DFT results

| Compound | System | Method | Remark | Minimum H(molecule)–Ta(surface) distance [angstrom] | Total Bader charge of the adsorbed molecule [e] |
|---|---|---|---|---|---|
| bare cubic TaN(100), distorted | bis(ethylcyclopentadienyl)ruthenium adsorbed, 1.54 nm² cell | r2SCAN+rVV10 | a structure isn't fully relaxed; the ideal slab's distortion is peculiar to this cell | 2.38 | -0.04 |